According to r2SCAN, Cu4RbSe3 in P4/mmm, No. 123 has a magnetization M of 0.00 μB per atom.